{"compound": "ferroelectric o-phase (Pca21) Hf₀.₅Zr₀.₅O₂ (001) layer between two grounded Mo (110) contacts", "system": "8 cation planes thick, ordered alloy, bcc Mo strained to fit the film, abrupt single-domain model, polarization counted from cubic fluorite, with 1 O added for each outermost cation at its top interface, at the top electrode", "method": "RPBE on r2SCAN+rVV10 geometries", "remark": "the same calculation in r2SCAN+rVV10 missed its lab check; includes any change in the interface's bonding", "n-type Schottky barrier for P away from the electrode relative to P toward it [eV]": 0.32}